{"compound": "GaN (000-1) surface, 2×2, Ga adatoms, otherwise adsorbate-free", "system": "neutral P atom on N's site, 1.05 nm² surface cell", "method": "r²SCAN+rVV10", "remark": "this method missed its lab check", "ΔE_seg, 5th atomic layer → outermost-layer site bearing an adatom (< 0 if favourable) [eV]": -1.81, "segregation energy to a threefold site of the outermost atomic layer from the fifth (negative values favor segregation) [eV]": -1.57, "energy change on moving the solute from the fifth to the third atomic layer (negative if favourable) [eV]": -1.30}